α-quartz SiO2 [P3_221, #154], oxygen–silicon divacancy (VO–VSi), charge -1, spin 1/2, about C1 symmetry, nucleus: O with 2 Si at 1.60 to 1.65 Å, 5.05 Å from the atom with the most spin
functional: r2SCAN on HSE06 geometries
oxygen-17 quadrupole coupling constant (QCC): -5.71 MHz
∫(ρ↑ − ρ↓) dV over the atom's Voronoi cell: 0.023 electrons

α-Al2O3 [R-3c], Sr on Al's site, charge -1, Sr relaxed off the site
functional: HSE06 (partly with r2SCAN force constants) + T-matrix
remark: not checked against measurements; the defect's scattering is probably a little low; a weak resonance can come from the cell's size
frequency of resonant phonon scattering: 3.6 THz

reaction CH2FO(g) → HCHO(g) + F(g), parent molecule: fluoromethoxy radical
functional: CCSD(T)//ωB97X-D3(BJ)
remark: not checked against measurements
D_0: 1.74 eV

4H-SiC, Er substituting for Si (ErSi), polytype 4H, cubic (k) Si site, charge state -1, N_def = 1E20 cm^-3, direction-averaged, carrier scattering of phonons omitted
functional: r2SCAN + T-matrix and Boltzmann transport
remark: this method missed its lab check on dopants that give free carriers; the defect's scattering is probably a little low
phonon thermal conductivity at 300 K with defect-induced force-constant changes but no mass difference: 209 W/m·K

amorphous multicomponent oxide with In, Ga and Zn cations in a mole ratio of 4:2:3, In atom (with a share of the trapped electrons; neighbours O at 2.08, 2.13, 2.23 and 2.52 Å; nearest metal Ga at 2.69 Å; 1.69 Å from the defect) at an O vacancy (charge 0; the missing O was bonded to 1 In, 1 Ga and 1 Zn; nearest metals Ga at 1.5 Å, In at 1.7 Å, Zn at 2.3 Å, In at 3.2 Å and Zn at 3.4 Å)
functional: HSE06 on r2SCAN geometries
remark: such values missed their lab check, which had only other elements; a learned potential made the glass
¹¹⁵In nuclear quadrupole coupling constant (C_Q): -375 MHz
quadrupolar asymmetry: 0.39

In1 Sb1 [F-43m, #216], He interstitial at the (111) intrinsic stacking fault, charge state 0
functional: r2SCAN (VASP)
remark: not checked against measurements
ΔE_seg, most favourable site in the fault, negative values favouring segregation: -0.106 eV

β-Si3N4, Hf substituting for Si (HfSi), most stable geometry for each charge state
functional: HSE06 hybrid DFT
remark: the supercell may bias an open shell's anisotropy; not checked against measurements
∂E^f/∂ε_biax, (001) plane, tensile ε > 0, q = -1, EF = VBM: -269 meV/%
dE_f/dε for uniaxial stress ∥ [100] (ε > 0 in tension, q = -1, EF = E_VBM, min. over orientations): -167 meV/%
formation energy change per unit tensile strain under [100] uniaxial stress, highest value over orientations, q = -1, EF at the valence band maximum: -25 meV/%

reaction CH2C(O)CHCC(C)CC* + O* → CHC(O)CHCC(C)CC* + OH* on the Ru(10-11) surface
functional: harmonic transition-state theory on RPBE//rev-vdW-DF2
common logarithm of the rate constant of the forward reaction in s⁻¹ per site, at 200 °C and unit coverages: 1.4
common logarithm of the rate constant of the forward reaction in s⁻¹ per site, at 300 °C and unit coverages: 3.4
common logarithm of the rate constant of the forward reaction in s⁻¹ per site, at 400 °C and unit coverages: 4.8
300 °C reverse rate constant per site at unit coverages, log10(k/s⁻¹): 8.0

amorphous HfO2 with 6.7 OH per 100 Å² of surface, reaction [C2H5O]* + HfI4 → I* + [C2H5O]HfI3 at a full inhibitor layer of ethanol (bound by EtOH + OH* → C2H5O* + H2O; 5.9 per nm²), less one molecule per cell,, cell footprint 1.19 nm²
functional: optB88-vdW//r2SCAN+rVV10
remark: not checked against measurements; one patch of a glass that a learned potential made
reaction energy including product desorption, relative to the separated reactants: -0.45 eV

Si [Fd-3m], N on Si's site at the Frank partial of interstitial type, Burgers vector 1/3⟨111⟩, line along ⟨110⟩, fault plane (111), core structure: 5/7 ring, with every atom fourfold, one defect per 15.4 Å of line
functional: HSE06 on r2SCAN geometries
remark: the same calculation in r2SCAN missed its lab check
segregation energy to the dislocation with EF at VBM + 0.19 eV, sign chosen so that positive means attraction: 2.28 eV
segregation energy to the dislocation with EF at VBM + 0.8 eV, sign chosen so that positive means attraction: 2.48 eV

Ni2 Si1 [Pnma, #62], carbon trapped by the silicon vacancy
functional: r2SCAN meta-GGA
remark: not checked against measurements
common logarithm of the vacancy content per matrix atom that puts half of the C in C–vacancy complexes at 100 °C: -20.3
common logarithm of the vacancy content per matrix atom that puts half of the C in C–vacancy complexes at 400 °C: -11.7
common logarithm of the vacancy content per matrix atom that puts half of the C in C–vacancy complexes at 800 °C: -7.7

low-density amorphous InGaZnO4 (5.53 g/cm³), metal atom (of those within 4 Å) whose 1s level changes most at interstitial H (charge +1)
functional: HSE06 ΔSCF on r2SCAN geometries
remark: not checked against measurements; a learned potential made the glass; without the cell's charged background, about 0.2 eV higher per unit of positive charge; some sites include a lasting rearrangement of the glass
mean Ga 2p core-level binding-energy shift over 10 Ga sites (relative to the Ga mean in the defect-free film): 0.28 eV
minimum Ga 2p core-level binding-energy shift over 10 Ga sites (relative to the Ga mean in the defect-free film): -0.11 eV
highest gallium 2p binding-energy shift among the 10 sites occupied by gallium, with that element's mean in the defect-free film taken as zero: 0.75 eV
mean In 3d core-level binding-energy shift over 11 In sites (relative to the In mean in the defect-free film): 0.25 eV
minimum In 3d core-level binding-energy shift over 11 In sites (relative to the In mean in the defect-free film): -0.30 eV
highest indium 3d binding-energy shift among the 11 sites occupied by indium, with that element's mean in the defect-free film taken as zero: 0.77 eV